Calculated properties

According to PBEsol ΔSCF on r2SCAN+rVV10 geometries, a C atom (in CH3AlCl; bonded to 3 H and Al) of reacted AlMe2Cl (split into CH3AlCl (on Si) and CH3 (on Si)) on bare Si(100) in the p(2×2) buckled-dimer reconstruction (coverage 0.85 × 10¹⁴ cm⁻²) (remark: its lab check passed, but had no case like this; other products may be lower) has a C 1s core-electron binding energy (CEBE) from the adsorbate-free substrate's vacuum level on a scale anchored to one measured line of 287.92 eV.